Computed values

DFT (PBEsol) gives a neutral vacant K site in CsKAgSb (Ama2) (32-atom cell) (remark: doubtful: the moment doesn't fit the electron count, so bands are partly filled on this k-mesh) a net spin magnetization integrated over the cell of 0.637 Bohr magnetons and a maximum spin magnetic moment on a single atom of 0.081 Bohr magnetons.

vdW-DF-cx gives a neutral B vacancy in CuB2SnO6 (P-1) (30-atom cell) a net spin magnetization integrated over the cell of 2 Bohr magnetons and a maximum spin magnetic moment on a single atom of 0.768 Bohr magnetons.

HISS predicts that an In-for-Nb substitution in fergusonite cerium niobate (1 in 4) has a net spin magnetization integrated over the cell of 2 Bohr magnetons and a maximum spin magnetic moment on a single atom of 0.711 Bohr magnetons.

r2SCAN+rVV10 gives a neutral vacant Fr site in FrMnBr3 (P6_3/mmc) (30-atom cell) (remark: not the ground state) a net spin magnetization integrated over the cell of 29 Bohr magnetons and a maximum spin magnetic moment on a single atom of 4.487 Bohr magnetons.

r2SCAN meta-GGA predicts that a Ta-for-Nb substitution in FeNbF6 (Fm-3m) (1 in 4) has a net spin magnetization integrated over the cell of 12 Bohr magnetons and a maximum spin magnetic moment on a single atom of 3.672 Bohr magnetons.

DFT (PBEsol) gives a Ta-for-Mo substitution in scheelite-type calcium molybdate (I4_1/a) (1 in 8) a net spin magnetization integrated over the cell of 1 Bohr magnetons and a maximum spin magnetic moment on a single atom of 0.119 Bohr magnetons.

HSE06 hybrid DFT predicts that a neutral Os vacancy in Cs2OsCl4Br2 (I4/mmm) (36-atom cell) (remark: doubtful: the run may have ended in a false, metastable or unconverged electronic or spin state) has a net spin magnetization integrated over the cell of 7.868 Bohr magnetons and a maximum spin magnetic moment on a single atom of 2.191 Bohr magnetons.

r2SCAN meta-GGA gives a H-for-O substitution in scheelite-type strontium molybdate (I4_1/a) (12.5% H) a net spin magnetization integrated over the cell of 1 Bohr magnetons.

r2SCAN+D3(BJ) gives a Sb-for-Cd substitution (site 5 of 5) in Cd5Zn5S8Te2 (P1) (1 in 10) a net spin magnetization integrated over the cell of 1 Bohr magnetons and a maximum spin magnetic moment on a single atom of 0.305 Bohr magnetons.

vdW-DF-cx gives Ti substituting for Al (site 1 of 2) in In4Al2P5As (Pmm2) (1 in 4) (remark: doubtful) a net spin magnetization integrated over the cell of 0.999 Bohr magnetons.

PBEsol+SOC predicts that an Au-for-Mg substitution in pyrite-type magnesium peroxide (1 in 16) has a net spin magnetization integrated over the cell of 0.969 Bohr magnetons, a maximum spin magnetic moment on a single atom of 0.441 Bohr magnetons and a largest absolute orbital contribution to an atom's magnetic moment of 0.244 Bohr magnetons.

mBEEF gives a Nb-for-Lu substitution (site 2 of 2) in X1-LSO (1 in 8) a net spin magnetization integrated over the cell of 1.999 Bohr magnetons and a maximum spin magnetic moment on a single atom of 1.500 Bohr magnetons.

MS0 gives Ag substituting for Hg in HgO (C2/c) (1 in 18) a net spin magnetization integrated over the cell of 0.999 Bohr magnetons and a maximum spin magnetic moment on a single atom of 0.422 Bohr magnetons.

r2SCAN meta-GGA predicts that a neutral S-on-Ga antisite defect (site 3 of 3) in In5Ga3Se5S3 (P3m1) (48-atom cell) has a net spin magnetization integrated over the cell of 1 Bohr magnetons and a maximum spin magnetic moment on a single atom of 0.228 Bohr magnetons.

rVV10 gives W4SiSe7 (Cm) (far pair) (remark: doubtful: the moment doesn't fit the electron count, so bands are partly filled on this k-mesh) a net spin magnetization integrated over the cell of 0.603 Bohr magnetons and a maximum spin magnetic moment on a single atom of 0.079 Bohr magnetons.

mBEEF predicts that Ni substituting for Al in AgAlO2 (Pna21) (1 in 8) has a net spin magnetization integrated over the cell of 3 Bohr magnetons and a maximum spin magnetic moment on a single atom of 1.942 Bohr magnetons.